Computed values

We ran PBE+D3(BJ) on ordered In0.6Al0.2Ga0.2P0.6As0.4 [Cm] (remark: doubtful: it includes the strain energy of another functional's geometry) and found that its excess enthalpy over a mechanical mixture of Cm In3Ga2P3As2 and Cm In3Al2P3As2 is -3.547 meV atom⁻¹.